Calculated properties

Calculations on PdPt5Cu2 in I4/mmm, no. 139 with EAM (force field) yield a polycrystalline transverse sound velocity of 1.887 km/s and a Debye temperature from elastic constants of 263.6 K.
With hybrid DFT (HSE06), we obtain for TiNi4Ga in C2/m, no. 12 a theoretical band gap of 0.0 eV.
With DFT (PBEsol), we obtain for CsRbPdH4 in P-4n2 a G_Hill of 5.49 GPa, a Hill-averaged Young's modulus of 14.49 GPa, a maximum phonon frequency at Γ (simulation cell) of 1868 cm⁻¹, an alloy formation enthalpy from the P42/mnm parent compounds Cs2PdH4 and Rb2PdH4 of 5.460 meV per atom, a Poisson's ratio (Hill) of 0.319 and a polycrystalline longitudinal sound velocity of 2.416 km/s.
Calculations on Mn2Co3Tl in Cmmm, no. 65 with PET-OMat-S (machine-learned potential) yield a G_Hill of 65.75 GPa, a Hill-averaged Young's modulus of 171.7 GPa, a Poisson's ratio (Hill) of 0.306, a polycrystalline longitudinal sound velocity of 4.774 km/s, a polycrystalline transverse sound velocity of 2.524 km/s and a Debye temperature from elastic constants of 355.7 K.